An ordered monolayer of the phosphonic acid C11H25O3P (R-PO(OH)2 → RPO3H* + ½ H2, R = undecyl) on (0001) face of bare cobalt (areal density 3.81 nm⁻², 1-molecule supercell) was studied in BEEF-vdW on rev-vdW-DF2 geometries (remark: not checked against measurements; uncertain by about 0.2 μB), where its spin moment of the ferromagnetic slab after coating minus that before equals 0.1 μB per molecule.